| crystal | symmetry | system | method | remark | result |
|---|---|---|---|---|---|
| CoSi2 | Fm-3m | Ir incorporated on the Co sublattice | r2SCAN meta-GGA | not checked against measurements | relative formation energy of Ir (most stable site = 0) under extreme Co-rich conditions, at which a native defect forms at no energy cost 0.00 eV; relative formation energy of Ir (most stable site = 0) under extreme Si-rich conditions, at which a native defect forms at no energy cost 0.00 eV; formation energy above that of the most favorable Ir site, for chemical potentials at the middle of their allowed range 0.00 eV |
| the reaction CH3CH2CHCH2* → CH3CHCHCH2* + H* on Ru(10-15) | - | - | harmonic transition-state theory on rev-vdW-DF2 | this method missed its lab check on barriers | log10 of the forward rate constant in s⁻¹ at 200 °C 12.5; log10 of the forward rate constant in s⁻¹ at 300 °C 12.7; log10 of the forward rate constant in s⁻¹ at 400 °C 12.8; log₁₀(k_−1/s⁻¹), reverse step, per site with θ = 1 for each reacting adsorbate, T = 300 °C 6.4; log10 γ at 300 °C, γ = reaction probability per gas-surface collision 0.0 |
| gas-phase reaction CoCp(CO) + B(OH)(OSiH3)2 → CoH(OB(OSiH3)2)Cp(CO) | - | second reactant: a molecular model of boron's hydroxyl; surface modeled: silica | ωB97M-V//ωB97X-D3(BJ) | - | Eckart-barrier tunneling enhancement factor at the highest saddle point of the singlet route at 100 °C 2.8; Eckart-barrier tunneling enhancement factor at the highest saddle point of the singlet route at 200 °C 1.9; Eckart-barrier tunneling enhancement factor at the highest saddle point of the singlet route at 300 °C 1.5; Eckart-barrier tunneling enhancement factor at the highest saddle point of the singlet route at 400 °C 1.3 |
| alpha-Al2O3 | - | H interstitial defect, net charge -1 e | r2SCAN meta-GGA | - | minimum principal value of the onsite force-constant tensor Φ_ii of the hydrogen atom 6.9 eV/Å²; H self-force constant in the principal direction of intermediate stiffness 6.9 eV/Å²; largest eigenvalue of the on-site force-constant matrix of H 17.6 eV/Å² |
| nitrogen substituting for oxygen in amorphous gallium zinc oxide with Ga:Zn = 2:1 | - | O site with Ga–O bonds of 1.94 and 2.13 Å and Zn–O bonds of 1.97 and 1.98 Å before substitution | HSE06 (relaxed in HSE06) | a learned potential made the glass; not checked against measurements, and a related check on crystals missed; the RPA puts such levels lower in energy; one site in one model | (+1/-1) level's depth below the conduction band minimum 1.92 eV |
| bare C54-phase TiSi2(001) | - | reaction Si(nPr)(OMe)3 → C6H15O3Si* + H* (by C-H scission; Si(nPr)(OMe)3 = trimethoxy(propyl)silane), 1.57 nm² surface unit cell | r2SCAN+rVV10 | the slab has a lower form | C–H separation at the saddle point for the bond that breaks 1.72 Å; lower limit of the transition-state imaginary frequency 713 cm⁻¹ |
| silanol-terminated SiO2 (α-cristobalite, (101) face) with 4.9 single ≡Si–OH sites per nm² | - | O atom (in C6H19HfInN3O2; bonded to Hf and In; accepting an H bond from O) of the adsorbed product of the step In-O-H* + Hf(NMe2)4 → In-O-Hf(NMe2)3* + HNMe2 (earlier: InMe3 binds at O-H and loses Me as CH4, then H2O replaces the grafted group's Me with OH, releasing CH4 (twice)), areal coverage of 0.61 per square nanometer | r2SCAN ΔSCF on r2SCAN+rVV10 geometries | its lab check passed, but had no case like this; the product may have lower forms | O 1s core-electron binding energy (CEBE) from the adsorbate-free substrate's vacuum level on a scale anchored to one measured line 536.04 eV; binding energy offset of the oxygen 1s photoemission peak from the substrate's own peak -1.93 eV; O 1s BE shift from the substrate line (initial-state part only) -0.52 eV; O 1s core-level shift from the substrate line (final-state part only) -1.41 eV |
| Cr + Sb system (two neutral atoms in free space) | - | lowest-energy electronic solution found, vs. two non-interacting atoms | scalar-relativistic r2SCAN | not checked against measurements | interaction energy at a separation of 0.3 Å 7861.0 eV; interaction energy at a separation of 0.35 Å 5303.3 eV; interaction energy at a separation of 0.4 Å 3717.7 eV; interaction energy at a separation of 0.45 Å 2694.4 eV; interaction energy at a separation of 0.5 Å 1983.7 eV; interaction energy at a separation of 0.6 Å 1074.2 eV |
| the reaction OSiO* → SiO* + O* on Al-terminated Al3Ta(110) | - | - | rev-vdW-DF2 | this method missed its lab check; the surface itself rearranges; only an estimate, as no saddle converged; the top lies below the separated reactants or products | forward activation barrier from the adsorbed reactant 0.48 eV |
| La2O3 | P-3m1 | A-type structure, in shear on (11-20) along [0001], other stresses relaxed | r2SCAN meta-GGA | the indices depend on the axes' setting, which may be turned 180° about c from the usual one | energy increase ΔE relative to the unsheared crystal at 38.5% shear strain 169.3 meV per atom |
| Mo((CH3)3CN) adsorbed on Mo(110) precovered with 10.7 O per nm² | - | 1.12 nm² surface supercell | optB88-vdW//rev-vdW-DF2 | the same calculation in rev-vdW-DF2 missed its lab check on clean surfaces; the layer rearranges into a higher form than its reference, and a lower one may exist; a bond is so stretched that an adsorbate may be little more than its pieces; a ligand is bound by another atom than usual; the layer has a lower arrangement that the search missed | adsorption energy difference from the bare surface (positive if weaker) 1.11 eV |
| He + Ag system (two neutral atoms in free space) | - | collision treated classically, repulsive wall only, lowest state found, as a function of relative translational energy | scalar-relativistic CCSD(T) | not checked against measurements | elastic momentum-transfer cross section Q_m at 100 eV 1.57 Å²; elastic momentum-transfer cross section Q_m at 300 eV 0.803 Å²; elastic momentum-transfer cross section Q_m at 1000 eV 0.341 Å²; elastic momentum-transfer cross section Q_m at 3000 eV 0.124 Å² |
| reaction of adsorbed WBr with adsorbed H to give adsorbed W and adsorbed HBr on the (110) surface of tungsten | - | - | harmonic transition-state theory on rev-vdW-DF2 | this method missed its lab check on barriers; a lower minimum lies just before the saddle | log₁₀(k_1/s⁻¹), forward step, per site with θ = 1 for each adsorbed reactant, T = 200 °C -13.5; log₁₀(k_1/s⁻¹), forward step, per site with θ = 1 for each adsorbed reactant, T = 300 °C -8.7; log₁₀(k_1/s⁻¹), forward step, per site with θ = 1 for each adsorbed reactant, T = 400 °C -5.4 |
| unsupported (100) nanosheet comprising 6 cationic layers of m-HfO2 (P21/c) | - | 4 H2O(ads) per side per cell, cell area 27 Å² | PBEsol on r2SCAN+rVV10 geometries | not checked against measurements; some molecules are loosely bound and turn easily; sensitive to the arrangement of H | unsigned vacuum potential jump ΔV_vac between opposite faces 0.01 eV |
| B3 AlP | - | Cu interstitial defect, charge state +1, free-carrier scattering neglected, defect concentration 1 × 10²⁰ cm⁻³ | PBEsol (partly with r2SCAN force constants) + T-matrix and Boltzmann transport | the same calculation in r2SCAN missed its lab check on dopants that give free carriers; the defect's scattering is probably a little low | κ_lat at 300 K with defect-induced IFC changes alone (defect mass set to zero) 70.0 W/m·K |
| low-density amorphous InGaZnO4 (5.53 g/cm³) | - | In atom (bonded to 6 O; 3.70 Å from the defect) at interstitial H (charge -1; as H on metal; nearest metals In at 1.8 Å, In at 2.1 Å, Zn at 2.9 Å, In at 3.4 Å and In at 3.5 Å) | LAK on r2SCAN geometries | such values missed their lab check, which had only other elements; a learned potential made the glass; usually not the lowest form at this charge | ¹¹⁵In C_Q -191 MHz |
| wurtzite GaN | - | Pd interstitial defect | DD-RSH-CAM | a lower state may be missing; a further charge may be stable; a charge may not be stable; this method missed its lab check | maximum stable charge state, q_max 3 e |
| adsorbate-free CaO(100) | - | reaction Ca* + WF6(g) → [1 W in Ca's place, with 4 F adsorbed]* + CaF2(g) at a top Ca atom (originally bonded to 5 O), surface unit cell of 1.37 nm² | r2SCAN+rVV10 | not checked against measurements | reaction energy for the conversion step -3.51 eV |
| 2H-Se2W | - | P incorporated on the Se sublattice, 2H polytype, at the measured lattice, charge -1, atom: Se with 3 W at 2.52 Å, 3.3 Å from the defect | PBEsol ΔSCF on r2SCAN geometries | such values missed their lab check, which had only other elements | Se 3d binding energy shift with respect to the pristine bulk -0.42 eV |
| gaseous Al(NEtMe2) | - | name: (ethyldimethylamine)aluminium | r2SCAN-D4//ωB97X-D3(BJ) | not checked against measurements | vertical IP 4.83 eV; adiabatic ionization energy 4.75 eV |
| a shorted capacitor of wurtzite Al0.67Sc0.33N (0001) between Al(111) electrodes | - | 8 cation planes thick, ordered alloy with zigzag chains of the rarer cation, fcc Al strained to fit the film, abrupt single-domain model, with 1/3 O added for each outermost cation at its top interface, polarized toward the top interface | r2SCAN+rVV10 | not checked against measurements; an electrode reconstructed; an electrode reconstructed in the reference capacitor | change in the top electron barrier on going from the stoichiometric to the off-stoichiometric interface -0.36 eV |
| Rh2Si | Pnma | (102) surface plane, outer planes as cut: Rh/Rh/Rh/Si at depths of 0.0/0.4/0.9/1.1 Å, axes: 5.5 × 3.9 × 7.4 Å | RPBE//rev-vdW-DF2 | not checked against measurements | work function Φ 4.5 eV |
| Al | Fm-3m | bound vacancy–hydrogen pair, H adjacent to 3 Al | r2SCAN meta-GGA | - | q_Bader(H) -0.98 e; V_Bader(H) 8.9 Å³ |
| dissociation of an isolated FeI2 molecule into FeI and I⁻ upon capture of a free electron | - | - | CCSD(T)//ωB97X-D3(BJ) | not checked against measurements; a ground state's spin is unsure | thermochemical threshold at 0 K 0.41 eV |